First-principles data

InGaZnO4 in a low-density amorphous state at 5.24 g/cm³, Zn atom (neighbours O at 1.95, 2.03 and 2.09 Å; H at 1.53 Å; nearest metal Zn at 2.96 Å; 1.53 Å from the defect) at an O vacancy with one H 4.2 Å away (charge -1; as H on metal; the missing O was bonded to 2 In and 1 Zn; the metals nearest to the vacant site are In at 1.6 Å, In at 1.8 Å, Zn at 2.2 Å, Zn at 2.6 Å and In at 3.4 Å) by LAK ΔSCF on r2SCAN geometries (remark: not checked against measurements; a learned potential made the glass; metals trap two of the electrons, and in HSE06 such forms are almost never as stable as charge +1; without the cell's charged background, about 0.2 eV higher per unit of positive charge) → Zn 2p core-level binding energy shift relative to the Zn average in the defect-free film 0.17 eV
AlH(CH3)2I* → AlH(CH3)I* + CH3* on the Al/Cu-terminated θ-CuAl2(101) surface by harmonic transition-state theory on optB88-vdW//rev-vdW-DF2 (remark: the same calculation in rev-vdW-DF2 missed its lab check on barriers; the surface itself rearranges; the barrier may be far too high, as the path may not begin at the reactant's lowest pose) → base-10 logarithm of the per-site reverse rate constant in s⁻¹ at 300 °C and unit coverages 4.6
Ir in No. 225, Si-O complex (substitutional Si and off-center substitutional O on two Ir sites), 108-site supercell, pair separation 1.70 Å, lattice-site separation 2.72 Å, no common host neighbors, O coordinated by 2 Ir by r²SCAN → nearest O–Ir separation 2.03 angstrom, O off-site displacement 1.52 angstrom
a-HfO2 between two TaN(001) contacts (4.8 extra O/nm²), O atom (bonded to 1 Al at 1.78 Å and 2 Hf at 2.03 to 2.15 Å; bonded to the added Al; 1.7 Å into the amorphous HfO2 from the electrode's outer plane) at Al on Ta's site (in the electrode's outer plane) in a stack by PBEsol ΔSCF on r2SCAN geometries (remark: atoms' shifts narrowly missed their lab check; one small model of the interface; the stack has a lower, rebuilt form) → O 1s binding energy shift with respect to the same atom without the defect 0.03 eV, initial-state contribution to the O 1s core-level shift relative to the same atom without the defect -0.37 eV, final-state component of the O 1s CLS vs. the same atom in the defect-free cell 0.40 eV
AlN(0001) with 75% of the surface Al atoms terminated by OH and 25% by H2O, after adsorption of 4.0 HCl/nm², 1.00 nm² supercell by r2SCAN+rVV10 (remark: a rebuilt layer, which a real surface needn't reach; the polar slab has an unscreened field; the starting surface has a lower form) → vacuum-referenced VBM of the slab's upper half -6.99 eV, vacuum-referenced CBM projected on the upper half of the slab -2.49 eV
Pd in No. 225, under [111] uniaxial tensile stress by r²SCAN (remark: this method missed its lab check; a lower, probably false magnetic state was set aside; in r2SCAN an instability sets in before the peak) → ideal tensile strength (first maximum of the true stress) 22.7 GPa, ideal strength normalized by Young's modulus 0.141
a 2-atom Ru cluster on α-cristobalite SiO2(101) with 2.4 OSiMe3 and 2.4 OH per nm², unreacted with the surface by rev-vdW-DF2 (remark: the same calculation in r2SCAN+rVV10 missed its lab check; may include a change of the surface itself; an atom lies within the surface; rests on an intact structure that is metastable against reacting with the surface; the flat form isn't level) → E(heaped or upright) − E(flat-lying) 0.16 eV
Co in No. 194, freestanding 1.84 nm thick membrane with (11-20) surface orientation, made, conduction along [0001] at 300 K, 15 atomic planes thick by r2SCAN on rescaled PBEsol geometries (remark: not checked against measurements; a lower magnetic state may have been missed) → ballistic conductance per unit width G/W 24.8 G₀/nm, ballistic conductance per unit area 1.03 ×10¹⁵ S/m², conductance per unit cross section relative to bulk in the ballistic limit 0.757, CRTA conductivity divided by the bulk value at identical τ 0.774, majority-spin fraction of the ballistic conductance 45 %
elementary step AlH3(N(CH3)3)(ads) → AlH2(N(CH3)3)(ads) + H(ads) on Ru(0001) bearing an O precoverage of 9.8 nm⁻², supercell area of 1.02 nm² by harmonic transition-state theory on RPBE//rev-vdW-DF2 (remark: the layer rearranges into a higher form than its reference, and a lower one may exist; any barrier to entering the layer is left out; may be too fast, as any rise to the separated fragments isn't counted) → log10 of the unblocked reaction probability per gas-surface encounter at 300 °C (no blocking by the layer) 0.0
HCl-mediated oxidation of the Ge-H linkage of cluster Ge(SiH3)3-H (SiGe model) by H2O2 in H2O, extra explicit H2O: 3, etchant: 1 M and preassociated, oxidation: single-step by ωB97M-V/C-PCM//B3LYP-D4 (remark: this method missed its lab check) → G(reactant complex) − G(separated reactants) at 25 °C 38.9 kJ/mol, ΔG‡ (separated-reactant reference), Ge-O and H-O formation with Ge-H and O-O rupture and H transfer, 25 °C 125.7 kJ/mol, G_rel of the product complex (25 °C, reference: infinitely separated reactants) -369.4 kJ/mol
gaseous SeO2, name: selenium dioxide by binary-encounter-Bethe (BEB) theory on G0W0 levels//ωB97X-D3(BJ) (remark: not checked against measurements) → total electron-impact ionization cross section at 12 eV 0.00877 Å², total electron-impact ionization cross section at 15 eV 0.497 Å², total electron-impact ionization cross section at 20 eV 1.81 Å², total electron-impact ionization cross section at 30 eV 3.83 Å², total electron-impact ionization cross section at 50 eV 5.74 Å², total electron-impact ionization cross section at 70 eV 6.34 Å²
vacancy-compensated Er-doped Hf0.5Zr0.5O2 (monoclinic, P21/c) with 6.25% Er on cation sites and 1.56% vacancies on O sites, coherent with the (111) plane of the polar phase at 0% biaxial strain, in its own most stable orientation, one SQS supercell (Hf15Zr15Er2O63) by r2SCAN+rVV10 (remark: not checked against measurements; the monoclinic phase is strongly distorted) → total energy relative to the ferroelectric orthorhombic (Pca2_1) film 43.7 meV per formula unit
a-InGaZnO (In:Ga:Zn = 3:2:1), O atom (bonded to 2 In and 2 Ga at 1.89 to 2.47 Å), quenched sample no. 8, free of defects by HSE06 on r2SCAN geometries (remark: such values missed their lab check; a learned potential made the glass) → ¹⁷O quadrupole coupling C_Q (eQV_zz/h) 4.09 MHz
extra O atom at an interstitial site near the amorphous Hf0.5Zr0.5O2/amorphous SiO2 interface, on the a-Hf0.5Zr0.5O2 side, 1.2 Å from interface 1, bonds to Zr: 3 at charge +1, 3 at charge -2 by r²SCAN (remark: one site in one model; a metastable level in HSE06; the glass itself may hold the carrier; includes a wider rearrangement of the stack; the defect moves or rebonds away from this site; not converged with the cell's size; the same calculation in HSE06 missed its lab check) → 0/-1 trap level above the valence band edge of amorphous Hf0.5Zr0.5O2 0.83 eV
a-InGaZnO (In:Ga:Zn = 1:3:6), O atom (neighbours Zn at 1.92 Å (which has 4 O), Ga at 1.94 Å (5 O), Zn at 1.96 Å (4 O), Zn at 2.09 Å (4 O)), defect-free, melt-quenched sample 7, broadened by 1 eV, energy scale aligned to the experimental peak of ZnO by LAK with a full core hole on r2SCAN geometries (remark: not checked against measurements; a learned potential made the glass) → O K-edge XAS peak cross-section (1st of 4 peaks) 0.91 Mb, absolute height of the 2nd of 4 peaks in the oxygen K-edge absorption spectrum 0.65 Mb, O K-edge XANES intensity at the top of peak 3 of 4 (as a cross section) 0.84 Mb, oxygen K-edge X-ray absorption cross section at peak 4 of 4 0.53 Mb
Si(100)-(2×1):H,OH (one of each per dimer, OH at the same end of every dimer in a row), band of the Si-H stretch of SiH bonded to three Si (2 modes per cell) at the reacting site after the step O-H* + O-MoO2Cl* → (O)2MoO2* + HCl (earlier: MoO2Cl2 binds at O-H and loses Cl as HCl), 1.2 nm² surface cell by rev-vdW-DF2 (remark: the product may have lower forms) → average length of the stretching bonds 1.502 angstrom
Cu diffusion along the Σ13 (510)[001] symmetric tilt grain boundary in fcc Al by RPBE (remark: the same calculation in r2SCAN missed its lab check) → energy of Cu in the substitutional position above its ground-state configuration there 0.00 eV, relative stability of the Cu_Al–V_Al pair (energy above the most stable Cu state there) 0.22 eV, energy of the Cu interstitial/interstitialcy relative to the lowest-energy Cu configuration there 0.11 eV
gas-phase dissociative electron attachment e⁻ + LaEt2(NH2) → LaEt2 + NH2⁻ by CCSD(T)//ωB97X-D3(BJ) (remark: not checked against measurements) → 0 K thermochemical threshold energy 3.34 eV
surface-bound AlClI on aluminum-terminated Ni2Al3(10-11) by r2SCAN+rVV10//rev-vdW-DF2 (remark: the same calculation in rev-vdW-DF2 missed its lab check) → formation energy referenced to solid Al and gas-phase HCl, HI and H2 -3.52 eV
one additional Br atom incorporated in an amorphous Ti37Al27C36 matrix, in one cell, at the most stable site, with nearby atoms Al 2.47, Al 2.76, Ti 2.77, Ti 2.77, Ti 2.87 Å away, without zero-point energy by PBEsol on rescaled r2SCAN geometries (remark: not checked against measurements; a site's energy may be too low, if the glass itself settled; a most stable site has a host atom moved to another place, and a lower one may have been missed; a learned potential made the glass) → dissolution energy per atom from gaseous Br2 at the most stable site 0.11 eV
monoclinic HfO2 in No. 14, Zr_Hf-In_Hf associate, charge +1, spin 1, about C1 symmetry, nucleus: Zr with 7 O at 2.04 to 2.22 Å, part of the defect, 2.15 Å from the atom with the most spin by HSE06 (remark: the isotropic part is numerically unsure by about 3 MHz; the isotropic part lacks core polarization) → A(⁹¹Zr) principal value (smallest in magnitude) 4.60 MHz, zirconium-91 principal hyperfine coupling (intermediate in magnitude) 5.27 MHz, zirconium-91 principal hyperfine coupling (largest in magnitude) 5.67 MHz
4H-SiC, Rh_Si, 4H polytype, charge -1, spin 1, on the hexagonal site of Si, about Cs symmetry, nucleus: Si with 4 C at 1.85 to 1.89 Å, 3.08 Å from the atom with the most spin, mean of 2 alike by r2SCAN on HSE06 geometries (remark: the ground state is unsure) → ∫(ρ↑ − ρ↓) dV over the atom's Voronoi cell 0.029 electrons
CuAu-ordered Ga0.5Al0.5As in No. 115, Nb_Al, chemically ordered alloy by HSE06 → zero-phonon transition energy for electron capture by the q = +1 defect 1.33 eV, E_rel (e⁻ capture at q = +1) 0.12 eV, average phonon energy for electron capture in charge state +1 31 meV, lower-bound estimate of the Huang–Rhys parameter S for electron trapping in charge state +1 4.0, classical CC-diagram barrier to nonradiative electron trapping by a defect of charge +1 2.95 eV, emission maximum assuming radiative electron capture by a center of charge +1 1.20 eV
first intermediate in the aqueous oxidation of the Ge-Sn bond of GeF3-SnH3 (a cluster model of GeSn) by HO2⁻, 3 further explicit waters, etchant at 1 mol/L, multistep oxidation; at this point: adduct by ωB97M-V/SMD//B3LYP-D4 → WBI of the Ge–Sn bond to the leaving group 0.84, intrinsic atomic orbital (IAO) charge on the Ge center 1.33 e, IAO-derived partial atomic charge on the Sn being displaced 0.63 e, Wiberg bond order of the new Ge–O bond 0.32